{"formula": "ClI₅Zr₃", "sg": "C2/m", "xc": "hybrid DFT (HSE06)", "theoretical band gap [eV]": 0.76}
{"formula": "Mg₃O₁₂Sc₂Si₃", "sg": "P2₁/c", "xc": "DD-r²SCANH", "excess of the least direct gap over the band gap by DD-r2SCANH [eV]": 0.00}
{"formula": "LuNaPb", "sg": "P6₃/mmc", "xc": "DFT (r2SCAN)", "formation energy [eV per atom]": -0.40}
{"formula": "Co₂Nb₄O₁₃", "sg": "C2/m", "xc": "PET-OMAD, quasi-harmonic to first order (on a structure that the potential relaxed and DFT didn't)", "mean linear thermal expansion at 300 K by a learned potential [10⁻⁶/K]": 1.2, "mean linear thermal expansion from 300 to 1000 K by a learned potential [10⁻⁶/K]": 2.5, "mean Grüneisen parameter at 300 K by a learned potential": 0.25}